DFT results

With r2SCAN, we obtain for an additional tin atom in the amorphous HfO2 matrix (charge state +4, averaged over the lowest-energy site in each cell) (remark: this method missed its lab check; a learned potential made the glass) a nearest-neighbor distance of Sn of 1.99 angstrom.
With r2SCAN, we obtain for Sn substituting for Si at an a-type threading edge dislocation (TED) in silicon carbide (SiC) (space group P6_3mc, hexagonal) (4H crystal, dislocation running along [0001], b = 1/3⟨11-20⟩, plane of glide (1-100), energetically preferred core of those found, line coverage of one defect per 10.1 Å) a Sn nearest-neighbour distance at the dislocation core (q = 0) of 2.13 angstrom, a net atomic charge of Sn at the dislocation core from Löwdin population analysis, charge state 0 of 0.90 e, a lowest-energy site to core center distance (q = 0) of 0.8 angstrom and an excess Voronoi volume, in the undecorated dislocation core, of the lowest-energy site for defect charge 0 of 36.3 %.